Simulation summary

1. praseodymium sesquioxide (Pr₂O₃) (P-3m1, trigonal), -0.5% uniaxial strain along [0001]: WC net magnetic moment 0.8 μB per atom
2. Pt8Bi2Te (P4/mmm), at 4.5 GPa: DFT-LDA calculated band gap 0.0 eV